Simulation summary

Within r2SCAN+rVV10, a free-standing (001) film of 4 cation layers cut from monoclinic (P21/c) ZrO2 (in-plane lattice relaxed, with areas as cut, bare) (remark: not checked against measurements; the film left that phase as it relaxed, and what it became depends on the search) is found to have a cation sublattice layer spacing L1–L2 (L1 at the surface, both faces averaged) of 2.442 Å and a cation sublattice layer spacing L2–L3 (L1 at the surface, both faces averaged) of 2.886 Å. Within r2SCAN+rVV10, a free-standing (101) film of 8 cation layers cut from polar orthorhombic (Pca21) HfO2 (polar axis c, at +1.5% biaxial strain, bare) (remark: not checked against measurements; it may have no barrier to the lower form; only metastable) is found to have an interlayer separation Δz between cation planes 1 and 2 (plane 1 at the positive polar surface) of 1.284 Å, an interlayer separation Δz between cation planes 2 and 3 (plane 1 at the positive polar surface) of 2.066 Å, an interlayer separation Δz between cation planes 3 and 4 (plane 1 at the positive polar surface) of 1.653 Å, an interlayer separation Δz between cation planes 4 and 5 (plane 1 at the positive polar surface) of 1.823 Å, an interlayer separation Δz between cation planes 5 and 6 (plane 1 at the positive polar surface) of 1.820 Å and an interlayer separation Δz between cation planes 6 and 7 (plane 1 at the positive polar surface) of 1.923 Å. a free-standing (100) film of 6 cation layers cut from polar orthorhombic (Pca21) Hf0.5Zr0.5O2 (polar axis c, Hf and Zr in alternate planes, with 1 × (3 O replaced by 2 N) on each face per 26 Å² cell) was studied in r2SCAN+rVV10 (remark: not checked against measurements), where its interlayer separation Δz between cation planes 1 and 2 (plane 1 at the positive polar surface) equals 2.465 Å, its interlayer separation Δz between cation planes 2 and 3 (plane 1 at the positive polar surface) equals 2.593 Å, its interlayer separation Δz between cation planes 3 and 4 (plane 1 at the positive polar surface) equals 2.628 Å, its interlayer separation Δz between cation planes 4 and 5 (plane 1 at the positive polar surface) equals 2.596 Å and its interlayer separation Δz between cation planes 5 and 6 (plane 1 at the positive polar surface) equals 2.472 Å.